DFT results

Mn on Mo's site beside an adatom of H in free-standing monolayer 2H-MoTe2 | hybrid DFT (HSE06) (remark: the same atoms are lower as another defect; such sites, shapes and spins missed their lab check) | shortest Mn–Te interatomic distance at charge +1: 2.63 Å | Mn Bader charge, charge state +1: 0.80 e | shortest H–Te interatomic distance at charge +1: 1.69 Å | h_H above the outer atomic plane (q = +1): 1.34 Å | H Bader charge, charge state +1: -0.22 e | shortest Mn–Te interatomic distance at charge 0: 2.62 Å
amorphous In-Zn oxide (In:Zn = 1:1), O atom (bonded to 2 In and 2 Zn; 3.11 Å from the defect) at an O vacancy holding one H (charge +1; as H on metal; the missing O was bonded to 1 In and 2 Zn; nearest metals Zn at 1.7 Å, Zn at 1.9 Å, In at 2.2 Å, Zn at 3.3 Å and Zn at 3.5 Å) | LAK on r²SCAN geometries (remark: such values missed their lab check; a learned potential made the glass) | ¹⁷O quadrupolar coupling constant C_Q: 1.28 MHz
aqueous half-reaction [VOF(OH)2] + 2 H2O + H⁺ + e⁻ ⇌ [VOF(OH)(H2O)3] | r²SCAN-D4/SMD//B3LYP-D4 with 12 explicit outer waters (remark: the method's mean absolute error on like measurements is 0.30 V; a species often fell apart among outer waters; a structure keeps a stray imaginary mode) | standard reduction potential vs. SHE: 0.26 V
wurtzite GaN (space group P63mc), O on N's site next to a vacancy of N, charge +1, spin 1/2, about Cs symmetry, nucleus: Ga with 3 N at 1.94 to 1.98 Å, 2.91 Å from the atom with the most spin | hybrid DFT (HSE06) (remark: the isotropic part lacks core polarization) | Fermi contact term for ⁶⁹Ga: 39.2 MHz | axial hyperfine coupling constant b of ⁶⁹Ga (with A∥ = a + 2b): 13.4 MHz
surface reaction MoCl4_ads + Si_ads → MoCl3_ads + SiCl_ads on Si-terminated Mo5Si3(110) | rev-vdW-DF2 (remark: the barrier may be far too high, as the path may not begin at the reactant's lowest pose; the path may not begin at the reactant's pose) | dTS(Mo-Cl), breaking bond: 2.60 Å | forming Cl-Si bond distance at the TS: 2.46 Å | magnitude of the imaginary vibrational wavenumber at the saddle point, slab kept rigid: 38 1/cm | net atomic Bader charges summed over the adsorbate in the transition state: -0.88 e | ZPE difference between transition state and initial state: -0.02 eV
intermediate in the aqueous oxidation of the Ge-Ge bond of Ge(OH)F2-GeH3 (a cluster model of germanium) by HO2⁻, 3 further explicit waters, etchant at 1 mol/L, multistep oxidation; at this point: with the bond broken and nothing in its place | ωB97M-V/SMD//B3LYP-D4 | central Ge atomic charge (IAO): 0.93 e | charge of the departing Ge atom in the intrinsic atomic orbital basis: 0.82 e
interstitial oxygen in amorphous indium gallium oxide (In:Ga = 2:1), site where the defect resides as a peroxide in charge state 0, first O coordinated by In (2.18, 2.23, 2.26 Å), second O by In (2.17, 2.43, 2.56 Å) | HSE06 (relaxed in HSE06) (remark: a learned potential made the glass; not checked against measurements, and a related check on crystals missed; one site in one model; a lower form of another sort isn't counted) | (2−/−) double acceptor level below the conduction band: 1.73 eV | (2−/−) double acceptor level above the valence band: 0.89 eV
Mn substituting for Ni at the Σ9 (221)[1-10] symmetric tilt grain boundary in CsCl-type NiAl, one solute atom per 0.74 nm² | RPBE (remark: not checked against measurements; the cut leaves faces that lie above the crystal's plain ones) | solute-induced change in the work of separation per solute atom in the Rice-Wang model, lowest-energy site on either fracture surface (negative = embrittling): -0.18 eV
amorphous Al2O3 with an amorphous ZrO2 overlayer, Zr atom (bonded to 4 O at 1.94 to 2.01 Å; 2.4 Å from the defect's centre; 1.1 Å into the amorphous ZrO2 from the interface) at an O vacancy (charge +2; 1.1 Å into the amorphous Al2O3 from the interface) in a stack | PBEsol ΔSCF on HSE06 geometries (remark: atoms' shifts narrowly missed their lab check; one small model of the interface) | ΔBE (Zr 3d, same atom, with defect minus without): 0.54 eV | initial-state part of the defect-induced Zr 3d BE shift (same atom, with vs. without the defect): 0.54 eV | screening part of the defect-induced Zr 3d core-level shift (same atom, with vs. without the defect): 0.00 eV
Hf0.5Zr0.5O2:(La,Ta) in the polar Pca2₁ phase, on 6.25% and 6.25% of cation sites respectively, (001) growth plane, +2% biaxial strain, disorder represented by a single quasi-random Hf14Zr14La2Ta2O64 supercell | DFT-PBEsol (remark: not checked against measurements) | a: 5.368 Å | b lattice parameter: 5.173 Å | lattice constant c: 5.032 Å
non-crystalline In-Ga oxide of metal composition In:Ga = 1:2, O atom (bonded to 3 Ga at 1.86 to 2.07 Å), defect-free, melt-quenched sample 4 | LAK on r²SCAN geometries (remark: such values missed their lab check; a learned potential made the glass; the sign means little, as η is near 1) | ¹⁷O quadrupolar coupling constant C_Q: -5.22 MHz
wet-chemical oxidation by H2O2 with added F⁻ of the Si-C bond of SiF3-CH2SiH3, a molecular cluster representing SiC or SiCO, in water, multi-step oxidation pathway, 3 extra explicit waters, 1 mol L⁻¹ pre-associated etchant | ωB97M-V/SMD//B3LYP-D4 (remark: this method missed its lab check; probably too high, as this functional overestimates saddles with a long O-O bond) | free energy of activation ΔG_act (25 °C, max. rise from reactants or any prior minimum): 114.4 kJ mol⁻¹ | log10 of the pseudo-first-order Eyring rate constant per bond in s⁻¹ at 25 °C and 1 mol/L preassociated etchant: -7.3
tetragonal STO, substitutional Ag impurity at the Ti site (AgTi), total magnetization (μB): 2 for q = -1, 1 for q = -2 | hybrid DFT (HSE06) (remark: the carrier changes its orbital on the way; depends on the cell's size; may include a distortion of the host itself; from an extrapolated curve; such barriers missed their lab check, and real ones can be far lower) | ΔEb for electron capture, q = -1 (classical, from potential energy curves along the configuration coordinate): 0.15 eV
the first transition state in the aqueous cleavage of the Ge-O bond of Ge(OH)3-OGe(OH)3 (a cluster model of GeO2) by F⁻, 2 further explicit waters, etchant at 1 mol/L, associative path; at this point: Ge-F forms | ωB97M-V/SMD//B3LYP-D4 | Wiberg bond index (WBI) for the Ge-O bond to the departing group: 0.72 | central Ge atomic charge (IAO): 1.75 e | charge of the departing O atom in the intrinsic atomic orbital basis: -0.95 e | Wiberg bond order of the Ge–F bond being formed: 0.17
zinc oxide (ZnO), S-N pair (SO–NO), charge -1, C1 symmetry, local vibrational mode: the 2nd highest of 4 | HSE06 at r²SCAN's lattice (remark: its lab check passed, but had no case like this) | harmonic frequency ω: 652 1/cm
antipolar orthorhombic (Pbca) ZrO2 with Ho on 12.5% of the cation sites and compensating vacancies on 3.12% of the O sites, stress-free, one quasi-random Zr28Ho4O62 cell | DFT-PBEsol (remark: not checked against measurements; a more distorted form of the stress-free polar phase is lower) | energy relative to the polar o-phase (Pca2_1): -14.8 meV per formula unit